Simulation summary

| formula | system | method | remark | result |
|---|---|---|---|---|
| solid Ni(thd)2(phen) | molecular crystal in P-1 with Z = 2 in the primitive cell, ordered approximant of a disordered structure | rev-vdW-DF2 | - | dens. 1.254 g cm⁻³ |
| solid In(C8H13O3)3 (C8H13O3 has SMILES CC([O-])=CC(=O)OC(C)(C)C) | molecular crystal, space group P21/c, 4 formula units per primitive cell, hypothetical packing copied from the Fe analogue | rev-vdW-DF2 | - | dens. 1.436 g cm⁻³; lattice repeat distance along the unique axis 15.992 angstrom |
| solid Ga2(C12H27O4Si)2(Me)4 (C12H27O4Si has SMILES CC(C)(C)O[Si]([O-])(OC(C)(C)C)OC(C)(C)C) | molecular crystal, space group Pnn2, 2 formula units per primitive cell, hypothetical packing copied from the Al analogue | rev-vdW-DF2 | - | dens. 1.249 g cm⁻³; shortest cell axis length 9.220 angstrom; median(a, b, c) 14.330 angstrom; longest lattice parameter 14.625 angstrom |
| amorphous Nb3Al | melt-quenched | DFT-PBEsol | not fully relaxed; a learned potential made the glass | mass-to-volume ratio m/V 7.21 g cm⁻³; volume change from the Pm-3n crystal with as many atoms (uncertain by 0.5 points or more) 2.2 % |